[TASK] O-vacancy defect near the SiO2–4H-SiC(1-100) interface, layer: amorphous SiO2, distance from interface 2: 0.3 Å, bonded atoms: 2 Si (remark: one site in one model; shallow levels aren't counted): stable charge across the gap of 4H-SiC = 0.00 e